Calculated properties

| Crystal | Space group | Case | Theory | Remark | Energy relative to the P-31m order with 67% unlike pairs [meV/atom] |
|---|---|---|---|---|---|
| Hf6C2B | P-31m | P-31m configuration, 33% heteroatomic pairs | MS0 | doubtful: it includes the strain energy of another functional's geometry | 16.64 |
| Mn2GeBr6 | P-31c | - | DFT-r2SCAN | doubtful: it includes the strain energy of another functional's geometry | -0.026 |
| Zr2TiS6 | P-31m | P-31m configuration, 33% heteroatomic pairs | DFT-HSE06 | doubtful: it includes the strain energy of another functional's geometry | 4.404 |
| Li2TeF6 | P-31c | - | WC | doubtful: it includes the strain energy of another functional's geometry | 47.83 |
| HfZr2Se6 | P-31m | P-31m configuration, 33% heteroatomic pairs | HSE06+D3 | - | -0.116 |
| TiSn2O6 | P-31c | - | DFT-HSE06 | doubtful: it includes the strain energy of another functional's geometry | -60.31 |
| Ba3La6CoCu2 | P-31m | P-31m configuration, 33% heteroatomic pairs | HSEsol | doubtful: it includes the strain energy of another functional's geometry | 9.221 |
| Ni2Au3CuSn6 | P-31c | - | vdW-DF-cx | doubtful: it includes the strain energy of another functional's geometry | 0.392 |
| Pt2PdSe6 | P-31c | - | optB88-vdW | doubtful: it includes the strain energy of another functional's geometry | 2.254 |
| Li2WF6 | P-31m | P-31m configuration, 33% heteroatomic pairs | DFT-PBEsol | - | 472.8 |
| Hf2NbTe6 | P-31m | P-31m configuration, 33% heteroatomic pairs | MS-PBEl | doubtful: it includes the strain energy of another functional's geometry | -4.182 |